Relaxed structures from a DFT study of interstitial Li at the perfect basal screw dislocation in AlN (P63mc)

They can include metastable forms and reference structures, such as a clean host or a free molecule. Learned potentials proposed many of the starting structures, and made any amorphous part.

The defect in the dipole's cell (Al288LiN288, charge -3), relaxed in r2SCAN:
577
Lattice="16.2484 -14.9327 1.5532 16.1962 14.9327 -1.5536 0 0 12.4276" pbc="T T T"
N 22.659 7.31 -0.647
Al 10.127 7.74 -0.579
Al 20.896 7.804 -0.484
N 20.903 9.701 -0.469
N 20.96 4.705 -0.364
Al 11.941 5.268 -0.369
N 11.923 7.161 -0.425
N 17.313 7.186 -0.361
Al 15.523 7.766 -0.352
N 15.517 9.662 -0.362
Al 11.92 10.234 -0.446
Al 17.314 10.251 -0.362
Al 23.912 3.002 -0.255
N 15.534 4.692 -0.256
Al 17.336 5.288 -0.268
N 17.307 12.149 -0.301
Al 15.513 12.738 -0.279
N 11.924 2.186 -0.138
Al 15.52 2.793 -0.082
N 17.285 2.198 -0.029
Al 20.939 2.763 -0.012
Al 29.046 2.797 0.101
N 15.549 -0.297 0.16
Al 11.959 0.282 0.172
Al 17.341 0.301 0.17
N 25.553 2.121 0.191
N 3.771 2.181 0.168
N 11.979 -2.779 0.35
N 17.352 -2.795 0.337
Al 15.568 -2.19 0.29
N 20.9 -0.368 0.312
N 10.2 -0.315 0.347
N 22.542 2.063 0.416
Al 10.178 -2.209 0.478
Al 20.938 -2.231 0.466
Al 22.676 0.272 0.52
Al 7.443 2.765 0.515
Al 25.482 5.339 0.472
N 10.193 -5.221 0.588
N 7.441 4.66 0.588
Al 22.758 -4.694 0.681
N 22.74 -2.806 0.703
N 23.731 4.73 0.753
Al 23.646 7.785 0.825
Al 6.54 -4.733 0.876
N 6.517 -2.798 0.934
N 26.378 -5.303 0.955
Al 9.224 5.25 0.967
N 9.211 7.145 0.959
Al 26.376 -2.212 1.066
N 19.998 7.187 1.088
Al 12.827 7.757 1.135
N 12.825 9.648 1.116
Al 20.014 10.251 1.106
N 28.172 -2.812 1.19
Al 4.729 -2.227 1.154
N 26.398 -0.341 1.21
N 12.843 4.68 1.213
Al 20.037 5.279 1.185
N 14.619 7.175 1.204
Al 18.217 7.767 1.186
N 18.213 9.668 1.186
Al 14.616 10.249 1.191
Al 6.478 0.298 1.285
N 9.175 2.173 1.251
N 18.225 4.699 1.296
Al 14.636 5.279 1.279
N 14.616 12.143 1.26
Al 18.213 12.733 1.259
N 4.715 -0.32 1.357
N 31.767 -0.298 1.406
Al 1.107 0.294 1.438
Al 28.15 0.301 1.362
Al 12.834 2.786 1.403
N 14.613 2.197 1.486
Al 18.196 2.792 1.504
N 14.654 -12.736 1.628
N 19.925 2.174 1.561
N 28.159 2.201 1.649
Al 18.24 -12.149 1.672
N 12.872 -0.297 1.744
Al 14.653 0.297 1.693
N 12.889 -10.234 1.846
N 18.263 -10.25 1.821
Al 14.671 -9.651 1.811
N 18.22 -0.314 1.754
Al 20.017 0.292 1.813
Al 4.681 2.786 1.764
Al 26.347 2.809 1.755
Al 20.051 -9.658 1.925
N 14.68 -7.752 1.897
Al 12.886 -7.154 1.945
Al 18.26 -7.175 1.934
N 18.259 -5.287 1.942
Al 14.675 -4.676 1.913
N 14.669 -2.782 1.856
Al 12.876 -2.191 1.882
Al 18.254 -2.201 1.889
Al 9.22 0.253 1.893
N 6.432 2.155 1.93
N 20.054 -7.768 2.034
N 12.886 -5.258 1.973
Al 20.055 -4.705 2.037
N 20.031 -2.829 2.014
Li 23.647 2.13 1.998
N 26.389 4.712 1.994
N 9.269 -7.694 2.083
Al 9.256 -4.669 2.149
N 9.243 -2.764 2.078
Al 6.506 5.249 2.13
N 23.691 -0.299 2.183
Al 23.668 -7.191 2.263
N 23.672 -5.296 2.255
Al 23.667 -2.186 2.272
N 7.466 -5.236 2.437
Al 22.774 5.179 2.392
N 22.739 7.139 2.382
Al 25.463 -4.698 2.491
Al 7.45 -2.21 2.471
Al 10.126 7.746 2.527
N 25.453 -2.811 2.583
N 10.155 4.665 2.567
Al 20.949 7.743 2.607
N 20.938 9.661 2.633
N 3.806 -2.783 2.715
N 7.499 -0.309 2.696
N 20.949 4.68 2.737
Al 11.94 5.271 2.739
N 11.921 7.164 2.682
N 17.305 7.184 2.746
N 15.516 9.663 2.745
Al 11.919 10.24 2.661
Al 17.312 10.252 2.745
Al 29.067 -2.196 2.765
Al 25.447 0.284 2.763
Al 10.15 2.779 2.794
Al 17.326 5.286 2.837
Al 15.519 7.767 2.756
N 17.307 12.149 2.805
Al 15.514 12.739 2.828
N 29.083 -0.303 2.899
N 15.528 4.691 2.85
N 2.016 -0.3 2.966
Al 3.801 0.294 2.956
Al 30.86 0.297 2.975
N 11.924 2.189 2.971
Al 15.517 2.792 3.025
N 17.283 2.198 3.08
Al 20.884 2.759 3.062
N 17.345 -12.741 3.2
Al 15.555 -12.143 3.192
Al 29.074 2.802 3.195
N 15.578 -10.245 3.347
N 15.548 -0.296 3.269
Al 11.96 0.287 3.28
Al 17.34 0.301 3.279
N 3.773 2.186 3.273
N 25.397 2.191 3.289
Al 17.362 -9.656 3.382
Al 11.974 -9.639 3.419
Al 15.575 -7.162 3.45
N 17.354 -2.791 3.449
Al 15.567 -2.189 3.398
N 20.881 -0.373 3.423
N 22.47 2.02 3.39
N 20.96 -10.249 3.477
N 17.366 -7.762 3.477
N 11.976 -7.734 3.498
N 15.575 -5.269 3.467
Al 11.975 -4.675 3.528
Al 17.367 -4.681 3.488
N 11.973 -2.781 3.458
N 10.2 -0.303 3.455
Al 20.965 -7.179 3.609
Al 10.175 -7.143 3.631
N 20.968 -5.285 3.61
Al 10.18 -2.189 3.587
Al 20.932 -2.23 3.576
Al 7.442 2.769 3.622
Al 25.45 5.292 3.598
N 10.184 -5.242 3.684
Al 22.656 0.246 3.657
N 7.441 4.664 3.693
N 22.754 -7.789 3.787
Al 22.762 -4.68 3.788
N 22.743 -2.786 3.808
Al 23.652 7.789 3.88
Al 6.532 -4.662 3.996
N 6.512 -2.762 4.043
N 23.685 4.682 3.983
N 26.377 -5.295 4.058
Al 9.224 5.252 4.073
N 9.212 7.148 4.064
Al 26.376 -2.197 4.169
N 20.004 7.189 4.177
Al 12.825 7.76 4.241
N 12.824 9.65 4.221
Al 20.017 10.248 4.2
N 28.17 -2.803 4.296
Al 4.722 -2.204 4.262
N 26.407 -0.315 4.298
N 12.843 4.682 4.321
Al 20.023 5.286 4.283
N 14.617 7.176 4.311
Al 18.219 7.767 4.284
N 18.215 9.668 4.288
Al 14.615 10.251 4.298
Al 6.478 0.306 4.393
N 9.174 2.178 4.359
Al 23.659 2.783 4.437
N 18.218 4.703 4.399
Al 14.636 5.28 4.388
N 14.615 12.145 4.366
Al 18.212 12.734 4.365
N 4.713 -0.307 4.465
N 31.77 -0.297 4.513
Al 1.11 0.295 4.544
Al 28.169 0.298 4.463
Al 12.835 2.788 4.512
N 14.614 2.199 4.596
Al 18.191 2.8 4.613
N 14.668 -12.737 4.727
N 19.928 2.203 4.672
N 28.189 2.2 4.725
Al 18.243 -12.146 4.778
N 12.873 -0.295 4.85
Al 14.654 0.299 4.802
Al 26.42 2.832 4.8
N 12.896 -10.23 4.941
N 18.265 -10.248 4.927
Al 14.677 -9.645 4.912
N 18.23 -0.302 4.866
Al 20.024 0.319 4.926
Al 4.68 2.789 4.871
Al 20.053 -9.657 5.03
N 14.678 -7.748 4.997
Al 18.265 -7.169 5.04
Al 12.884 -7.148 5.041
N 18.266 -5.279 5.049
Al 14.676 -4.673 5.018
N 14.669 -2.78 4.963
Al 12.877 -2.19 4.987
Al 18.259 -2.191 5
Al 9.221 0.261 5.003
N 6.432 2.16 5.036
N 20.055 -7.767 5.138
N 12.887 -5.255 5.072
N 20.042 -2.804 5.137
N 26.424 4.732 5.082
N 9.258 -7.723 5.192
Al 9.257 -4.657 5.243
Al 20.061 -4.688 5.152
N 9.242 -2.755 5.179
Al 6.507 5.248 5.237
N 23.697 -0.287 5.285
Al 23.668 -7.189 5.369
N 23.673 -5.294 5.357
Al 23.668 -2.171 5.389
N 22.704 7.282 5.426
N 7.468 -5.234 5.509
Al 22.711 5.395 5.468
Al 25.462 -4.692 5.594
Al 7.452 -2.195 5.586
Al 10.125 7.747 5.632
N 25.455 -2.805 5.68
N 10.155 4.667 5.675
Al 20.916 7.79 5.711
N 20.92 9.691 5.741
N 3.806 -2.784 5.811
N 7.499 -0.299 5.805
Al 25.446 0.323 5.837
N 20.942 4.744 5.837
Al 11.941 5.272 5.846
N 11.921 7.165 5.788
N 17.307 7.188 5.848
Al 11.919 10.241 5.767
Al 17.312 10.254 5.849
Al 29.068 -2.191 5.874
Al 10.15 2.781 5.903
Al 17.332 5.29 5.948
Al 15.519 7.768 5.861
N 15.515 9.664 5.85
N 17.305 12.152 5.91
Al 15.511 12.741 5.935
N 29.087 -0.298 6.003
N 15.532 4.693 5.958
N 2.015 -0.299 6.074
Al 3.799 0.298 6.066
Al 30.862 0.301 6.082
N 11.924 2.189 6.079
Al 15.522 2.794 6.135
Al 20.917 2.827 6.141
N 17.291 2.204 6.191
N 22.668 2.254 6.168
N 17.349 -12.741 6.306
Al 15.562 -12.14 6.297
N 25.45 2.246 6.275
Al 29.079 2.814 6.297
N 15.579 -10.241 6.45
N 15.553 -0.292 6.375
Al 11.96 0.287 6.387
Al 17.346 0.308 6.39
N 3.771 2.188 6.382
Al 17.364 -9.653 6.487
Al 11.996 -9.617 6.515
Al 15.569 -2.187 6.504
N 20.966 -0.285 6.529
N 20.959 -10.247 6.584
N 17.367 -7.76 6.58
N 11.987 -7.718 6.595
Al 15.576 -7.159 6.553
N 15.575 -5.266 6.571
Al 11.981 -4.668 6.631
Al 17.368 -4.677 6.594
N 11.977 -2.776 6.563
N 17.355 -2.786 6.555
N 10.2 -0.304 6.562
Al 20.965 -7.185 6.713
Al 10.188 -7.116 6.718
N 20.971 -5.297 6.712
Al 10.182 -2.191 6.695
Al 20.966 -2.178 6.686
Al 7.442 2.767 6.729
Al 25.515 5.403 6.677
N 10.188 -5.222 6.769
Al 22.744 0.422 6.751
N 7.44 4.662 6.801
N 22.755 -7.79 6.893
Al 22.759 -4.687 6.891
N 22.746 -2.802 6.908
N 23.719 5.016 6.923
Al 23.655 7.786 6.978
Al 6.534 -4.678 7.1
N 6.514 -2.769 7.143
N 26.377 -5.294 7.162
Al 23.836 3.161 7.21
Al 9.224 5.251 7.18
N 9.212 7.147 7.17
Al 26.377 -2.196 7.263
N 19.99 7.205 7.282
Al 12.827 7.757 7.347
N 12.826 9.646 7.326
Al 20.01 10.261 7.312
N 28.171 -2.804 7.401
Al 4.723 -2.212 7.366
N 26.411 -0.317 7.364
N 12.845 4.681 7.428
Al 20.038 5.304 7.407
N 14.62 7.175 7.418
Al 18.211 7.775 7.391
N 18.208 9.675 7.394
Al 14.614 10.252 7.404
Al 6.477 0.302 7.505
N 9.173 2.175 7.466
N 18.233 4.705 7.508
Al 14.639 5.279 7.495
N 14.612 12.147 7.473
Al 18.21 12.736 7.472
N 4.712 -0.31 7.569
N 31.765 -0.294 7.622
Al 28.164 0.318 7.564
Al 12.837 2.787 7.62
Al 1.106 0.296 7.653
N 14.618 2.199 7.703
N 19.989 2.213 7.746
Al 18.228 2.8 7.712
N 14.672 -12.733 7.828
N 28.193 2.216 7.81
Al 18.24 -12.145 7.887
Al 14.656 0.3 7.908
Al 26.379 2.813 7.917
N 12.901 -10.219 8.04
N 18.263 -10.248 8.034
Al 14.681 -9.642 8.018
N 12.875 -0.294 7.956
N 18.252 -0.296 7.963
Al 20.06 0.32 8.045
Al 4.679 2.786 7.981
Al 20.052 -9.658 8.138
N 14.685 -7.745 8.101
Al 18.262 -7.172 8.147
Al 12.892 -7.144 8.146
Al 14.678 -4.672 8.124
N 14.672 -2.778 8.068
Al 12.88 -2.188 8.094
Al 18.268 -2.189 8.102
Al 9.22 0.25 8.113
N 6.431 2.157 8.144
N 20.054 -7.769 8.245
N 18.263 -5.283 8.154
N 12.888 -5.25 8.177
Al 20.059 -4.697 8.244
N 20.044 -2.818 8.213
N 26.411 4.739 8.185
N 9.304 -7.642 8.285
Al 9.261 -4.663 8.348
N 9.244 -2.756 8.282
Al 6.506 5.246 8.345
N 23.715 -0.316 8.372
Al 23.668 -7.191 8.475
N 23.674 -5.297 8.463
Al 23.669 -2.189 8.476
N 22.67 7.307 8.491
N 7.476 -5.228 8.61
Al 22.771 5.365 8.589
Al 25.465 -4.695 8.7
Al 7.45 -2.217 8.697
Al 10.126 7.743 8.739
N 25.463 -2.808 8.786
N 10.155 4.665 8.781
Al 20.917 7.802 8.807
N 3.803 -2.775 8.918
N 7.496 -0.311 8.914
N 20.97 4.715 8.947
N 11.922 7.164 8.895
N 20.906 9.7 8.85
Al 11.924 10.229 8.875
Al 29.061 -2.191 8.982
Al 25.488 0.229 8.951
Al 10.149 2.778 9.008
Al 11.941 5.27 8.953
N 17.31 7.187 8.957
Al 15.521 7.767 8.969
N 15.514 9.664 8.957
Al 17.31 10.254 8.957
N 17.304 12.152 9.019
Al 15.509 12.741 9.042
N 29.069 -0.295 9.112
N 15.537 4.691 9.064
Al 17.338 5.287 9.054
N 2.011 -0.298 9.182
Al 3.799 0.291 9.174
Al 30.849 0.302 9.192
N 11.923 2.186 9.184
Al 15.535 2.792 9.237
N 17.311 2.203 9.288
Al 20.915 2.788 9.299
N 17.343 -12.739 9.414
Al 15.552 -12.141 9.409
N 25.71 2.005 9.425
Al 29.049 2.8 9.415
N 15.559 -0.292 9.479
Al 11.958 0.282 9.495
Al 17.355 0.304 9.49
N 22.45 1.955 9.546
N 3.77 2.184 9.49
N 15.575 -10.242 9.559
Al 17.361 -9.656 9.595
Al 11.993 -9.623 9.627
Al 15.573 -2.188 9.61
N 20.894 -0.396 9.64
N 20.958 -10.249 9.692
N 17.365 -7.764 9.687
N 12.008 -7.72 9.698
Al 15.573 -7.162 9.663
N 15.574 -5.267 9.679
Al 11.986 -4.661 9.741
Al 17.368 -4.681 9.699
N 11.982 -2.772 9.67
N 17.36 -2.79 9.656
N 10.199 -0.315 9.672
Al 23.979 2.892 9.658
Al 20.963 -7.185 9.819
Al 10.219 -7.09 9.828
N 20.967 -5.294 9.817
Al 10.179 -2.209 9.807
Al 20.937 -2.242 9.79
Al 7.442 2.764 9.837
Al 25.492 5.399 9.809
N 10.198 -5.201 9.879
Al 22.693 0.236 9.868
N 7.44 4.66 9.908
N 22.754 -7.791 10
Al 22.761 -4.693 9.998
N 22.747 -2.806 10.015
Al 23.654 7.537 10.111
Al 6.545 -4.734 10.225
N 23.682 5.46 10.158
N 26.377 -5.298 10.27
N 6.516 -2.797 10.256
Al 9.224 5.25 10.287
N 9.212 7.146 10.278
Al 26.381 -2.236 10.396
N 20.009 7.199 10.395
N 12.827 9.643 10.438
Al 20.006 10.262 10.42
N 28.18 -2.822 10.51
Al 4.73 -2.224 10.474
N 26.41 -0.387 10.538
N 12.845 4.679 10.533
Al 20.051 5.291 10.507
N 14.621 7.173 10.525
Al 12.828 7.754 10.456
Al 18.221 7.769 10.498
N 18.207 9.67 10.502
Al 14.615 10.25 10.513
Al 6.478 0.295 10.61
N 9.173 2.172 10.572
N 18.235 4.705 10.616
Al 14.64 5.277 10.6
N 14.614 12.144 10.582
Al 18.21 12.736 10.579
N 4.715 -0.318 10.676
N 31.761 -0.295 10.729
Al 28.141 0.31 10.681
Al 12.838 2.784 10.723
Al 1.102 0.296 10.76
N 14.62 2.198 10.804
Al 18.212 2.799 10.834
N 14.656 -12.734 10.94
N 19.948 2.193 10.9
Al 18.238 -12.148 10.995
Al 14.658 0.298 11.012
N 28.179 2.207 10.959
Al 26.337 2.803 11.023
N 18.261 -10.249 11.142
Al 14.673 -9.648 11.128
N 12.876 -0.294 11.063
N 18.23 -0.308 11.076
Al 20.034 0.302 11.132
Al 4.68 2.784 11.087
N 12.892 -10.228 11.155
Al 20.05 -9.66 11.246
N 14.682 -7.75 11.212
Al 14.676 -4.676 11.233
N 14.672 -2.781 11.174
Al 12.881 -2.189 11.202
Al 18.26 -2.197 11.211
Al 9.219 0.248 11.217
Al 12.885 -7.151 11.262
Al 18.259 -7.178 11.254
N 12.886 -5.255 11.29
N 18.258 -5.29 11.262
N 20.033 -2.837 11.337
N 6.432 2.153 11.252
N 26.415 4.731 11.306
N 20.054 -7.77 11.353
N 9.377 -7.625 11.381
Al 20.054 -4.711 11.359
N 9.24 -2.784 11.397
Al 9.239 -4.713 11.468
N 23.699 -0.337 11.506
Al 6.506 5.245 11.452
Al 23.666 -7.195 11.583
N 23.669 -5.303 11.573
Al 23.67 -2.208 11.597
N 7.466 -5.31 11.74
Al 22.725 5.414 11.746
Al 25.462 -4.712 11.815
Al 7.451 -2.227 11.798
N 25.454 -2.835 11.91
N 10.155 4.664 11.888
N 3.801 -2.775 12.029
N 7.498 -0.317 12.019
Al 29.063 -2.194 12.088
Al 25.453 0.266 12.069
Al 10.15 2.777 12.113
N 29.073 -0.301 12.224
N 2.012 -0.298 12.287
Al 3.801 0.286 12.279
Al 30.849 0.299 12.299
N 17.338 -12.74 12.522
Al 15.544 -12.144 12.517
N 15.571 -10.245 12.669
Al 17.358 -9.659 12.703
Al 11.989 -9.632 12.74
N 20.959 -10.25 12.799
N 17.363 -7.766 12.797
N 12.001 -7.727 12.825
Al 15.571 -7.166 12.772
N 15.571 -5.271 12.788
Al 17.364 -4.685 12.807
Al 20.964 -7.188 12.928
N 20.967 -5.3 12.928
Al 11.98 -4.67 12.852
Al 10.201 -7.113 12.951
N 22.755 -7.793 13.109
